Q: What does PBE give for Cs2LiAlI6 (P4/mmm)?
A: The average volume per atom is 41.8 Å³/atom.

Q: What does PET-OMAD-S (machine-learned potential) give for Ag2Cu2Al (R3m)?
A: The average volume per atom is 14.4 Å³/atom.